Computed values

| Formula | Space group | System | Theory | Remark | Result | measured |
|---|---|---|---|---|---|---|
| InZn12Cs7Se16(-111) | P1, No. 1 | another cut | r2SCAN+rVV10 | - | surface energy γ 0.38 J/m² | - |
| W2Si2SeS7 | Pc | - | HSE06+D3 | - | calculated VBM–CBM gap 2.43 eV | - |
| PaCuSr2O6 | P21/c, No. 14 | - | DFT (r2SCAN) | - | net magnetic moment μ 0.00 μ_B/atom | - |
| K15Ga7Al8O28NH2F3(01-1) | P1, No. 1 | - | DFT (r2SCAN) | - | surface energy γ 0.89 J/m² | - |
| Ti19Ge4N16 | R-3m, No. 166 | - | DFT (PBEsol) | - | modulus of rigidity 143 GPa; elastic modulus 357 GPa | - |
| ordered In0.875Al0.125P | F-43m, No. 216 | - | hybrid DFT (HSE06) | - | calculated VBM–CBM gap 1.70 eV | - |
| Ga2Hf2N(10-11) | P63/mmc, No. 194 | - | DFT (r2SCAN) | - | surface energy γ 1.46 J/m² | - |
| RuNiMo2(112) | I4/mmm, No. 139 | no spin | DFT (r2SCAN) | - | E_vac − EF 4.91 eV | - |
| Al2Ac(10-12) | P6/mmm, No. 191 | - | DFT (r2SCAN) | - | E_vac − EF 3.22 eV | - |
| Dy2O3 | Ia-3 | - | DFT (r2SCAN) | - | high-frequency dielectric constant ε∞ (r2SCAN) 3.80 | Dy2O3 (Ia-3): electronic permittivity 3.42 (optical region, evaporated thin film) |
| double perovskite MoCaBa2O6 | - | - | DFT (r2SCAN) | - | B0 123 GPa | - |
| niobium oxytrifluoride (NbOF3) | Imm2, No. 44 | - | r2SCAN+rVV10 | - | ΔEf -3.22 eV atom⁻¹ | - |
| Li17Zn15N16 | I-43m | - | DFT (r2SCAN) | - | B0 124 GPa | - |
| Lu2Sr3Si3O12 | Ia-3d, No. 230 | - | r2SCAN+rVV10 | - | calculated VBM–CBM gap 3.88 eV | - |
| SrLa22ThOTe47 | P1 | - | DFT (r2SCAN) | - | net magnetic moment μ 0.00 μ_B/atom | - |
| Ir2Sr3O9 | R-3, No. 148 | - | DFT (r2SCAN) | - | net magnetic moment μ 0.00 μ_B/atom | - |
| Ni4ZrMg | F-43m, No. 216 | - | DFT (r2SCAN) | - | net magnetic moment μ 0.00 μ_B/atom | - |
| rhenium ditelluride (ReTe2) | P-1, No. 2 | - | r2SCAN+rVV10 | - | theoretical density 9.44 g cm⁻³; E_compound − E_competing phases 61 meV atom⁻¹; E_coh per atom 4.35 eV atom⁻¹ | ReTe2 (orthorhombic, Pbca): density 9.712 g/cm³ (X-ray density) |
| LaAcN2 | R-3m | - | r2SCAN+rVV10 | - | calculated VBM–CBM gap 0.00 eV | - |
| Bi3Pt5La2 | Ibam, No. 72 | - | DFT (r2SCAN) | - | net magnetic moment μ 0.00 μ_B/atom | - |
| Zn3Ni2La | Amm2, No. 38 | - | DFT (r2SCAN) | - | V/N 16.2 Å³ per atom | - |
| Cu2Gd3CsO6 | R-3m, No. 166 | - | r2SCAN+U+rVV10 | - | Wulff-shape surface energy Σγ_hkl A_hkl/ΣA_hkl 0.68 J/m²; relative area of the most exposed facet family in the Wulff construction 44 %; flatness of the equilibrium crystal shape 1.61; equilibrium crystal shape (ECS) elongation 1; degree of sphericity of the equilibrium crystal habit 0.83; formation energy at a particle size of 5 nm -2.576 eV atom⁻¹ | - |
| ordered IrAsTe0.375Se0.625 | P1, No. 1 | - | r2SCAN+rVV10 | - | calculated VBM–CBM gap 1.13 eV | - |
| Al2InBO6(011) | Pnma, No. 62 | - | DFT (r2SCAN) | - | surface energy γ 1.63 J/m² | - |
| AlNdBa2O5(10-1) | P21, No. 4 | - | r2SCAN+rVV10 | 4f levels left out | electron affinity (semilocal DFT) 1.17 eV; semilocal ionization energy 5.61 eV | - |
| Mg7Sc2 | R3m, No. 160 | - | DFT (r2SCAN) | - | ΔEf -0.01 eV atom⁻¹ | - |
| Al3CuMn3Si | Amm2, No. 38 | - | DFT (r2SCAN) | - | V/N 13.2 Å³ per atom | - |
| LaSiC6 | P2/m, No. 10 | - | r2SCAN+D4 | - | ΔEf -0.21 eV atom⁻¹ | - |
| Ca15Ge9O32 | P1 | - | hybrid DFT (HSE06) | - | calculated VBM–CBM gap 3.82 eV | - |
| fluorite-type copper dialuminide | - | - | DFT (r2SCAN) | - | rms electron velocity at the Fermi level 12.24 10⁵ m/s | - |
| Hg3Hf5N3(0001) | P63mc, No. 186 | - | DFT (r2SCAN) | on the first side of (0001), next to Hg | dissociative adsorption barrier of gas-phase H2 (r2SCAN) 1.18 eV; adsorption energy ΔE_ads of H2 dissociated into neighboring fragments, calculated with r2SCAN 0.53 eV; DFT-r2SCAN transition-state energy for bond cleavage in H2 1.18 eV | - |
| Ni4C(001) | Pmma, No. 51 | - | DFT (r2SCAN) | - | E_vac − EF 5.39 eV | - |